| crystal | system | theory | remark | 0 K thermochemical limit for the reaction [eV] |
|---|---|---|---|---|
| gas-phase dissociative ionization e⁻ + BHEt → BEt + H⁺ + 2 e⁻ | - | PBE0-D3(BJ)//ωB97X-D3(BJ) | not checked against measurements | 17.01 |
| the gas-phase dissociative ionization e⁻ + IrCl(OH) → Ir(OH) + Cl⁺ + 2 e⁻ | - | CCSD(T)//ωB97X-D3(BJ) | not checked against measurements | 16.87 |
| gas-phase dissociative ionization e⁻ + WO2(OH)(OtBu) → WO(OH)(OtBu)⁺ + O + 2 e⁻ | - | B2GP-PLYP-D3(BJ)//ωB97X-D3(BJ) | not checked against measurements | 14.31 |
| capture of a free electron by vapor-phase WCl5(SH) with dissociation to WCl5⁻ + SH | - | PBE0-D3(BJ)//ωB97X-D3(BJ) | not checked against measurements | -1.86 |
| the gas-phase dissociative electron attachment e⁻ + Cu(OH)(Me-amd) → Cu(Me-amd)⁻ (rearranged) + OH | Me-amd: N,N'-dimethylacetamidinato | B2GP-PLYP-D3(BJ)//ωB97X-D3(BJ) | not checked against measurements; the double hybrid and the other functionals disagree | 1.75 |
| the gas-phase dissociative electron attachment e⁻ + Sn(vinyl)2 → Sn(vinyl) + C2H3⁻ | - | r2SCAN-D4//ωB97X-D3(BJ) | not checked against measurements | 2.13 |
| the gas-phase dissociative ionization e⁻ + TaO(OH)3 → Ta(OH)3⁺ + O + 2 e⁻ | - | r2SCAN-D4//ωB97X-D3(BJ) | not checked against measurements | 14.44 |
| gas-phase electron-impact dissociative ionization HfHCl + e⁻ → Cl⁺ + HfH + 2e⁻ | - | PBE0-D3(BJ)//ωB97X-D3(BJ) | not checked against measurements | 18.23 |
| gas-phase DEA reaction FeI(CO)3 + e⁻ → Fe(CO)3 + I⁻ | - | B2GP-PLYP-D3(BJ)//ωB97X-D3(BJ) | not checked against measurements; a ground state's spin is unsure; spin-contaminated | -0.30 |
| the gas-phase dissociative electron attachment e⁻ + AsH2Cl → AsH2 + Cl⁻ | - | r2SCAN-D4//ωB97X-D3(BJ) | not checked against measurements | -0.46 |
| the gas-phase dissociative electron attachment e⁻ + GeH2I2 → GeH2I + I⁻ | - | PBE0-D3(BJ)//ωB97X-D3(BJ) | not checked against measurements | -0.25 |
| reaction CH2FO(g) + e⁻ → HCOF⁺(g) + H(g) + 2e⁻ | parent molecule: fluoromethoxy radical | B2GP-PLYP-D3(BJ)//ωB97X-D3(BJ) | not checked against measurements | 12.63 |
| the gas-phase dissociative electron attachment e⁻ + Nb(NMe2)4 → Nb(NMe2)3⁻ + NMe2 | - | PBE0-D3(BJ)//ωB97X-D3(BJ) | not checked against measurements; a ground state's spin is unsure | 3.18 |
| gas-phase dissociative electron attachment e⁻ + NiF(dmap) → NiF⁻ + dmap | dmap: 1-dimethylamino-2-propoxo | r2SCAN-D4//ωB97X-D3(BJ) | not checked against measurements; a ground state's spin is unsure | 3.04 |
| gas-phase dissociative electron attachment e⁻ + BCl3(PMe3) → BCl3⁻ + PMe3 | - | ωB97M-V//ωB97X-D3(BJ) | not checked against measurements | 0.84 |
| gas-phase CF2I⁺ production via e⁻ + C2F5I → CF2I⁺ + CF3 + 2e⁻ | parent molecule: pentafluoroiodoethane | r2SCAN-D4//ωB97X-D3(BJ) | - | 11.67 |
| gas-phase dissociative electron attachment e⁻ + MoO(Me-amd) → Mo(Me-amd) + O⁻ | Me-amd: N,N'-dimethylacetamidinato | ωB97M-V//ωB97X-D3(BJ) | not checked against measurements | 5.60 |
| gas-phase FeCl⁺ production via e⁻ + FeCl(CO) → FeCl⁺ + CO + 2e⁻ | - | r2SCAN-D4//ωB97X-D3(BJ) | not checked against measurements | 10.10 |
| reaction NbO(NH2)(g) + e⁻ → Nb(NH2)⁺(g) + O(g) + 2e⁻ | - | r2SCAN-D4//ωB97X-D3(BJ) | not checked against measurements | 14.07 |
| gas-phase electron-impact dissociative ionization WHCl4 + e⁻ → H⁺ + WCl4 + 2e⁻ | - | CCSD(T)//ωB97X-D3(BJ) | not checked against measurements | 15.51 |
| fragmentation of a free B(OH2) molecule into H2O⁺ + B⁻ by inelastic electron scattering | - | ωB97M-V//ωB97X-D3(BJ) | not checked against measurements; the neutral has a lower form | 12.38 |
| gas-phase DEA reaction GeOF2 + e⁻ → GeF2 + O⁻ | - | CCSD(T)//ωB97X-D3(BJ) | not checked against measurements | 1.64 |
| gas-phase dissociative electron attachment e⁻ + acac → CH3CCHC(O)CH3 + O⁻ | parent molecule: the neutral radical of the acetylacetonato ligand | ωB97M-V//ωB97X-D3(BJ) | not checked against measurements | 4.05 |
| gas-phase dissociative electron attachment e⁻ + W(NMe2) → W⁻ + NMe2 | - | ωB97M-V//ωB97X-D3(BJ) | not checked against measurements | 2.54 |